## reaction RhF6* + H* → RhF5* + HF* on Si-terminated MnP-type RhSi(011) (axes b < a < c) precovered with 12.6 H per nm², simulation cell of 1.58 nm² in the surface plane
optB88-vdW//rev-vdW-DF2 results
remark: the same calculation in rev-vdW-DF2 missed its lab check on clean surfaces' barriers; the layer rearranges into a higher form than its reference, and a lower one may exist; only an estimate, as no saddle converged; the clean surface's value is doubtful
energy of the transition state less that on the clean surface, both relative to the gas: 1.76 eV

## adsorbed N2 on the Al/Cu-terminated (001) facet of the η2 phase of CuAl (lattice parameters a > c > b)
r2SCAN+rVV10//rev-vdW-DF2 results
remark: the same calculation in rev-vdW-DF2 missed its lab check on binding energies
harmonic free energy of adsorption at 10 Pa (200 °C): 0.81 eV
harmonic free energy of adsorption at 10 Pa (300 °C): 1.02 eV
harmonic free energy of adsorption at 10 Pa (400 °C): 1.22 eV

## a-SiO2 capped with 2.1 trimethylsiloxy and 2.1 OH groups per nm², O atom (in O3; bonded to 2 O) of reacted O3 (turned into CH3O3 (with CH3 from the slab, on Si)), adsorbed at an areal density of 0.69/nm²
PBEsol ΔSCF on r2SCAN+rVV10 geometries results
remark: not checked against measurements; one small patch, and a learned potential made the glass; the surface is metastable, as it has a lower form; other products may be lower; less sure, as electrons probably drifted into a level that the hole pulls down
core-level O 1s binding-energy shift (relative to O bonded to 2 O in gaseous O3): -7.64 eV

## gallium monophosphide (GaP), substitutional chromium impurity at the gallium site, 1 × 10^20 defects per cm^3, each with charge -1 and 4 unpaired electrons, no phonon scattering by free carriers
HSE06 (partly with r2SCAN force constants) + T-matrix and Boltzmann transport results
remark: the same calculation in r2SCAN missed its lab check on dopants that give free carriers; leaves out scattering by the defect's spin or reorientation; rough, as its electronic state depends on the k-points
lattice thermal conductivity at 300 K (with only the defect's mass change): 104 W/(m K)

## BiSbTe3 (space group P2/m), substitutional rhenium impurity at the antimony site, ordered alloy
r2SCAN+rVV10 results
distance from the Re atom to its nearest neighbour, Te (charge +1): 2.75 Å
displacement of the Re atom from the lattice site (charge +1): 0.19 Å
distance from the Re atom to its nearest neighbour, Te (charge 0): 2.71 Å
displacement of the Re atom from the lattice site (charge 0): 0.16 Å

## molybdenum-doped α-Ga2O3 (R-3c), 3.12% Ga-site substitution, 1.3×10²¹ cm⁻³, periodic array of neutral dopants, at the undoped r2SCAN lattice, site symmetry 3
DFT (r2SCAN) results
remark: not checked against measurements
mean nearest-neighbor distance of Mo: 2.086 Å
shortest nearest-neighbor distance of Mo: 2.062 Å
longest nearest-neighbor distance of Mo: 2.110 Å
displacement of Mo from the lattice site: 0.05 Å
magnetic moment per dopant: 3 μB
mean nearest-neighbor distance of the replaced atom in the undoped host: 1.999 Å

## non-crystalline In–Ga–Zn oxide with [In]:[Ga]:[Zn] = 1:4:1, 12 Zn atoms, quenched structure 8, no defects
DFT (r2SCAN) results
remark: not checked against measurements; a learned potential made the glass
standard deviation over atoms of the initial-state Zn 1s shift: 0.28 eV
lowest initial-state Zn 1s binding-energy shift (relative to their mean): -0.49 eV
highest initial-state Zn 1s binding-energy shift (relative to their mean): 0.43 eV

## aluminium nitride (AlN), substitutional lithium impurity at the aluminum site, charge +1, spin 3/2, about C3v symmetry, nucleus: N with 3 Al at 1.87 Å and 1 Li at 2.01 Å, 3.28 Å from the atom with the most spin
PBEsol on HSE06 geometries results
isotropic ¹⁴N hyperfine coupling a: 3.50 MHz
axial ¹⁴N hyperfine coupling b (A∥ = a + 2b): 3.71 MHz
quadrupole coupling eQVzz/h of ¹⁴N: 1.54 MHz
net spin on the atom (in its Voronoi cell): 0.297 electrons

## reaction Rh(C2H4)2(acac)* → Rh(CH3C(O)CHC(CH2)O)(C2H4)2* + H* on Rh(211) precovered with 7.9 NH per nm², 1.78 nm² cell, acac: acetylacetonate
rev-vdW-DF2 results
remark: this method missed its lab check on clean surfaces' barriers
activation barrier from the adsorbed reactant: 1.33 eV
energy of the transition state relative to the gas-phase reactant: 0.08 eV

## an O vacancy with added 2 H near the interface of amorphous Al2O3 on ZnO(11-20), 0.5 Å into the ZnO from interface 1
hybrid DFT (HSE06) results
remark: one site in one model; this method missed its lab check
isotropic H-1 hyperfine coupling of the atom with the most spin (charge state +1): 508.8 MHz

## tetragonal SrTiO3(001) (SrO termination), hydroxylated: 3.3 nm⁻² OH bridging two Sr, 3.3 nm⁻² lattice OH, etch step *Ti + *OH + HF(g) + NH3(g) → *Ti-F + H2O(g) + NH3(g) (HF turning OH into H2O, with NH3 as the proton's relay, with its F going to Ti), lateral cell area of 1.21 nm²
RPBE//r2SCAN+rVV10 results
remark: not checked against measurements; a higher saddle may lie on the way; the saddle covers only a later part of the step; the surface is metastable, as it has a lower form
activation barrier (from the start of the path): 0.82 eV
transition-state energy (relative to the separated reactants): -0.66 eV

## aqueous Zr–O cleavage intermediate of Zr(OH)3-OZr(OH)3 (cluster model for ZrO2) with F⁻ as the attacking species, 3 further explicit waters, etchant at 1 mol/L, a path on which the metal first binds the new group; at this point: with the bond whole and a new group other than water on the metal
ωB97M-V/SMD//B3LYP-D4 results
Zr-F Wiberg bond order (new bond): 0.59

## rhombohedral perovskite lanthanum aluminum oxide, substitutional manganese impurity at the aluminum site, spin magnetic moments of 3 and 4 μB in charge states +1 and 0, respectively
HISS + one-dimensional multiphonon theory with HSE06 coupling results
remark: a lower electronic state was found; the carrier changes its orbital on the way; such values missed their lab check badly, and real capture can be far faster
direct multiphonon capture cross-section at 300 K (hole capture at charge 0): 1.8e-19 cm²

## intermetallic ScAl (space group Pm-3m), substitutional iron impurity at the aluminum site
RPBE on r2SCAN geometries results
remark: not checked against measurements
solution energy (against bulk Fe and bulk Al): 0.41 eV

## isolated Cl atom on unsupported monolayer WSe2 (1H phase) with one upper-surface Se vacancy, translocation transition state
rev-vdW-DF2 on r2SCAN+rVV10 geometries results
remark: bonds of the sheet break open
net spin moment: 1 μB

## hydroxylated (001) surface of anatase TiO2, bearing 4.7 terminal OH groups per square nanometre, reaction O-H* + TiBr4 → O-TiBr3* + HBr (first ligand exchange), 1.28 nm² slab cell
transition-state theory on ωB97M-V//r2SCAN+rVV10 results
remark: r2SCAN+rVV10 missed its lab check on barriers; a lower path may exist; other bonds change too
log10 of the rate constant of crossing the barrier in s⁻¹ (from the adsorbed state, 100 °C): 1.2
log10 of the rate constant of crossing the barrier in s⁻¹ (from the adsorbed state, 200 °C): 3.6
log10 of the rate constant of crossing the barrier in s⁻¹ (from the adsorbed state, 300 °C): 5.3
log10 of the rate constant of crossing the barrier in s⁻¹ (from the adsorbed state, 400 °C): 6.4

## MgF2 (110), reaction Mg* + 2 F* + CF3COOH(g) → Mg vacancy + MgF(CF3COO)(g) + HF(g) at a top Mg atom (originally bonded to 5 F), lateral cell area of 1.58 nm²
rev-vdW-DF2//r2SCAN+rVV10 results
remark: r2SCAN+rVV10 missed its lab check on which materials etch
overall reaction energy per atom removed: 5.05 eV

## amorphous Ga-Zn-O with Ga:Zn = 5:1, Ga atom (bonded to 4 O; 3.83 Å from the defect) at an O vacancy with one H 2.4 Å away (charge -1; as H on metal; the missing O was bonded to 3 Ga; the metals nearest to the vacant site are Ga at 1.5 Å, Ga at 1.7 Å, Ga at 2.1 Å, Ga at 3.1 Å and Zn at 3.4 Å)
HSE06 on r2SCAN geometries results
remark: such values missed their lab check; a learned potential made the glass; metals trap two of the electrons
quadrupole coupling C_Q of ⁷¹Ga: -17.5 MHz

## Si-F cleavage by OH⁻(aq) in Si(OH)3-F, 4 extra explicit H2O, [etchant] = 1 M, associative alternative to the lowest pathway found
LC-ωPBE-D3(BJ)/SMD//B3LYP-D4 results
remark: this method missed its lab check
Gibbs energy barrier at 25 °C (largest rise from the reactants or any minimum reached first): 53.0 kJ/mol

## Sc-O bond breaking by H3PO4(aq) in Sc2O3 modeled as a Sc(OH)2(H2O)-OSc(OH)2(H2O) cluster, 1 M etchant, 3 more waters treated explicitly, bond from the metal to the incoming group forms first
ωB97M-V/C-PCM//B3LYP-D4 results
remark: this method missed its lab check; a structure keeps a stray imaginary mode; includes the metal's uptake of water; the metal may hold too few waters; forms with a further bridge, which can be much lower, were left out
Gibbs energy of the reactant complex relative to the separated reactants (25 °C): -132.7 kJ/mol

## transition state of the gas-phase protolysis Ni(EtCp)2 + HCOOH → Ni(EtCp)(HCOO) + EtCpH, triplet path; EtCpH: 1-ethylcyclopentadiene
ωB97X-D3(BJ) results
H-C distance (forming bond): 1.41 Å
H-C Mayer bond order (forming bond): 0.46

## amorphous In-Ga oxide (In:Ga = 2:1), In atom (bonded to 6 O; 4.00 Å from the defect) at an O vacancy holding two H (charge 0; as two H on metals; the missing O was bonded to 4 In; nearest metals In at 2.2 Å, In at 2.2 Å, In at 2.3 Å, In at 2.4 Å and Ga at 3.7 Å)
HSE06 on r2SCAN geometries results
remark: such values missed their lab check, which had only other elements; a learned potential made the glass
quadrupole coupling C_Q of ¹¹⁵In: -217 MHz

## α-titanium, palladium–vacancy pair moving on the titanium sublattice, path: the lowest for long-range travel within one plane
DFT-PBEsol results
migration barrier: 0.77 eV

## hydroxylated HfO2(001) of the monoclinic phase, with 7.6 bridging OH groups per nm², reaction O-H* + TiCl4 → O-TiCl3* + HCl (first ligand exchange), periodic cell with a 1.06 nm² cross section
r2SCAN+rVV10 results
highest occupied level of the slab (before the step, relative to vacuum): -7.11 eV
lowest unoccupied level of the slab (before the step, relative to vacuum): -2.31 eV
highest occupied level of the slab (after the step, with any gaseous product gone, relative to vacuum): -7.97 eV
lowest unoccupied level of the slab (after the step, with any gaseous product gone, relative to vacuum): -4.43 eV